DFT results

Crystal	Space group	Case	Method	Remark	Result
amorphous 10:1:1 indium-gallium-zinc oxide	-	In atom (bonded to 6 O; 3.63 Å from the defect) at interstitial H (charge -1; as a hydroxyl; nearest metals Ga at 2.7 Å, Zn at 2.7 Å, In at 2.8 Å, In at 3.0 Å and In at 3.2 Å)	LAK on r²SCAN geometries	such values missed their lab check, which had only other elements; a learned potential made the glass; it may ionize in a larger cell; metals trap two of the electrons, and in HSE06 such forms are almost never as stable as charge +1; includes a lasting rearrangement of the glass; the sign means little, as η is near 1	quadrupole coupling C_Q of ¹¹⁵In 133 MHz
4H-SiC	No. 186	C-C pair (C_i–C_i), net spin 1 μB at charge +1 and 0 μB at charge 0	DD-r²SCAN	such values missed their lab check	vertical emission energy if radiative (electron capture at charge +1) 2.08 eV; vertical photoionization energy (electron release from charge 0) 3.05 eV; vertical emission energy if radiative (hole capture at charge 0) 0.45 eV; vertical photoionization energy (hole release from charge +1) 1.42 eV
product complex of the gas-phase protolysis Ir(cod)Cp + HI → Ir(cod)I + CpH	-	singlet; cod: 1,5-cyclooctadiene	ωB97X-D3(BJ)	-	Ir-C distance (bond that the reaction breaks) 2.17 Å; Ir-C Mayer bond order (bond that the reaction breaks) 2.30; H-I distance (bond that the reaction breaks) 2.76 Å; H-I Mayer bond order (bond that the reaction breaks) 0.00; Ir-I distance (bond that the reaction forms) 2.70 Å; Ir-I Mayer bond order (bond that the reaction forms) 0.75
SiO2 on the polar faces of 4H-SiC	-	C atom (bonded to 1 H at 1.09 Å and 3 Si at 1.85 to 1.86 Å; bonded to the added H; 3.9 Å into the 4H-SiC from the interface at the Si face (0001) of 4H-SiC) at a Si vacancy with added 2 H (charge -1; spin moment 1 μB; 3.4 Å into the 4H-SiC from the interface at the Si face (0001) of 4H-SiC) in a stack	HSE06	one small model of the interface	intrinsic-atomic-orbital (IAO) charge of C (ground state) -1.00 e
atomic oxygen adsorbed on ZrAl3(110) (D0_23 structure, Al termination)	-	1.47 nm² cell	rev-vdW-DF2	not checked against measurements; the surface itself rearranges; lies above a mixture of thinner and denser layers in rev-vdW-DF2	mean formation energy per adsorbate (8.2 per nm², against O2(g)) -4.38 eV; mean formation energy per adsorbate (12.2 per nm², against O2(g)) -4.41 eV; mean formation energy per adsorbate (16.3 per nm², against O2(g)) -4.47 eV
excess Tl atom dissolved in fluorosilicate glass (SiOF) at 7% F	-	charge +3, mean over cells' lowest sites	r²SCAN	the glass is a bond-switching model	Bader charge of Tl 1.79 e; net spin moment 0.0 μB
amorphous 1:3:6 indium-gallium-zinc oxide	-	O atom (bonded to 2 Ga and 1 Zn at 1.86 to 1.96 Å), defect-free, quenched sample 8	LAK on r²SCAN geometries	such values missed their lab check; a learned potential made the glass	quadrupole coupling C_Q of ¹⁷O 5.14 MHz
one Mn atom on free-standing pristine monolayer 1H-WSe2, at 4% biaxial tension	-	-	rev-vdW-DF2 on r²SCAN+rVV10 geometries	the same calculation in r2SCAN+rVV10 missed its lab check	binding energy (at its deepest site, against the free atom, positive if bound) 1.81 eV; energy relative to the free atom (at the transition state for passing through) -0.19 eV
alpha-AlF3(11-20)	-	ligand transfer F* + BCl3 → Cl* + BFCl2, which hands Cl to a top Al atom (originally bonded to 5 F), 1.39 nm² cell	RPBE//r²SCAN+rVV10	not checked against measurements	adsorption energy before reaction (negative if bound) -0.06 eV; reaction energy (from the separated reactants to the separated products) -0.16 eV; reaction energy (from the separated reactants to the adsorbed products, before desorption) 0.20 eV; desorption energy of the gaseous product -0.36 eV
β-Si3N4(0001) (NH2: 6.0 nm⁻², NH: 6.0 nm⁻²)	-	band of the N-C stretch of CH3 bonded to N (mixed with the N-C stretch of CH2 bonded to C and N; C-C stretch of CH3 bonded to C; the highest in wavenumber of 3 such; one mode per cell) at the reacting site after the step N-H* + Hf(NEtMe)4 → N-Hf(NEtMe)3* + HNEtMe, 1.5 nm² cell	r²SCAN+rVV10	the product may have lower forms	mean length of the stretching bonds 1.451 Å; Cartesian force constant between the bond's two atoms (along the bond) 19.5 eV/Å²; share of the named motion in the band 34 %
heavily calcium-doped InAs (F-43m, 1.1×10²¹ dopant atoms/cm³ on 6.25% of the indium sites)	-	periodic array of neutral dopants, at the undoped r2SCAN+rVV10 lattice	r²SCAN	not checked against measurements	mean linear lattice strain if the cell were freed 0.479 %; linear lattice strain per dopant density 4.31 Å³; computed change in the band gap from the dopants' lattice strain alone -0.079 eV
cation-anion co-doped bulk AlN in the graphite-like hexagonal phase (sheets held planar, Hf replacing 2.08% of cations and C replacing 2.08% of anions)	-	stress-free, one quasi-random Al47HfCN47 cell	r²SCAN+rVV10	-	effective coordination number of C 4.8; mean bond length of C 1.983 Å
the gas-phase dissociative electron attachment e⁻ + Cr(C2H4)(CO)4 → Cr(CO)4⁻ + C2H4	-	-	r²SCAN-D4//ωB97X-D3(BJ)	not checked against measurements	thermochemical threshold energy at 0 K -0.51 eV
iodine transfer from SiClI2* to the Sc/Si-terminated ScSi(010) surface (c < a < b axis convention) to give SiClI* and I*	-	-	harmonic transition-state theory on RPBE//rev-vdW-DF2	further bonds break past the saddle	log10 of the forward rate constant in s⁻¹ (200 °C) 11.7; log10 of the forward rate constant in s⁻¹ (300 °C) 11.8; log10 of the forward rate constant in s⁻¹ (400 °C) 11.9; log10 of the backward rate constant in s⁻¹ (300 °C, per site at unit coverages) 1.7
GaP	-	Zn-vacancy pair (Zn_Ga–V_P), charge +2, atom: P with 1 Zn at 2.29 Å and 3 Ga at 2.34 to 2.37 Å, 2.3 Å from the defect	r²SCAN ΔSCF	such values missed their lab check, which had only other elements; one k-point can split like atoms by about 0.3 eV	core-level P 2p binding-energy shift (relative to the perfect crystal) 0.26 eV; initial-state part of the P 2p shift (relative to the perfect crystal) 0.23 eV; final-state (screening) part of the P 2p shift (relative to the perfect crystal) 0.03 eV
fluorinated anatase TiO2(101) at 10.3 F/nm²	-	reaction Ti* + 4 F* + 2 SiH4(g) → Ti vacancy + TiH2F2(g) + 2 SiH3F(g) at a top Ti atom (originally bonded to 4 O and 2 F), 1.16 nm² cell	rev-vdW-DF2//r²SCAN+rVV10	r2SCAN+rVV10 missed its lab check on which materials etch	overall reaction energy per atom removed 4.90 eV